Computed values

SnPb3S3Se (space group Pmmm) was studied in hybrid DFT (HSE06) (remark: doubtful: it includes the strain energy of another functional's geometry), where its energy of mixing from Pb4S3Se and Sn4S3Se in the Pmmm structure equals -0.002 meV/atom.